Simulation summary

- LuCoC2O6 (No. 148): r2SCAN+U quadrupole coupling size (Co) 0.153 MHz, highest NQR line (Co) 0.031 MHz, field gradient Vzz (C) 2.74 ×10²¹ V/m², field gradient's asymmetry (C) 0.00, field gradient Vzz (O) 12.2 ×10²¹ V/m², field gradient's asymmetry (O) 0.89
- UBiTe (No. 129): r2SCAN+rVV10 bulk modulus 61 GPa
- C8H17NO2 (No. 4): r2SCAN+rVV10 elastic constant (C46) 1.3 GPa
- Ni3Te2 (No. 12): r2SCAN+rVV10 resistivity times mean free path along worst axis 17.9 ×10⁻¹⁶ Ω m²
- Si2HI (No. 4): r2SCAN+rVV10 shifted to the HSE06 gap refractive index at long wavelengths 2.37, electronic permittivity 5.63, refractive index at 589 nm 2.57, birefringence at long wavelengths 0.051, birefringence at 589 nm 0.171, onset of direct absorption at 1 per μm 2.32 eV
- CuScAs2 (No. 129): r2SCAN meta-GGA resistivity times mean free path along worst axis 128 ×10⁻¹⁶ Ω m²
- Pb2UO11Te3 (No. 14): r2SCAN meta-GGA energy of formation -1.70 eV per atom
- C15 Al2Er: r2SCAN meta-GGA field gradient Vzz (Er) 0.00 ×10²¹ V/m², field gradient Vzz (Al) 1.05 ×10²¹ V/m², field gradient's asymmetry (Al) 0.00, quadrupole coupling size (Al) 3.73 MHz, highest NQR line (Al) 1.12 MHz
- K2CaZrSe4 (P2/m): r2SCAN+rVV10 electrons per atom (filled shells, K 3p) 6.0, band centre from the valence band top (filled shells, K 3p) -13.54 eV, electrons per atom (filled shells, Zr 4d) 2.5, electrons per atom (filled shells, Se 4p) 5.0, band centre from the valence band top (filled shells, Se 4p) -1.89 eV
- Mg2Ca (No. 139): r2SCAN meta-GGA field gradient Vzz (Ca) -0.51 ×10²¹ V/m², field gradient's asymmetry (Ca) 0.07, quadrupole coupling size (Ca) 0.504 MHz, highest NQR line (Ca) 0.108 MHz, field gradient Vzz (Mg) -0.06 ×10²¹ V/m², field gradient's asymmetry (Mg) 0.03
- C11H9Cl2N3O (P-1): r2SCAN+rVV10 energy above hull 337 meV/atom, cohesive energy 4.93 eV/atom, density 1.70 g/cm³
- PtNiGe2 (No. 26): r2SCAN meta-GGA interband ε2 (3 eV) 16, interband ε2 (5 eV) 11
- Ag2Pd4Ni (No. 65): r2SCAN meta-GGA interband ε2 (3 eV) 8.9, interband ε2 (5 eV) 4.6
- Pd2NbIn (P4/mmm): r2SCAN meta-GGA unscreened plasma energy of free electrons 6.06 eV, least unscreened plasma energy over polarisations 5.92 eV, lowest plasmon 11.68 eV, plasmonic quality −ε1/ε2 at 633 nm 0.35, sunlight absorbed by an opaque piece 38 %, daylight through a 10 nm film 31 %
- Ta2V3Ir (P63/mmc): r2SCAN meta-GGA volume 15.0 Å³ per atom
- Ca2AsAt (No. 166): r2SCAN+rVV10 distance to the next valence band 0.00 eV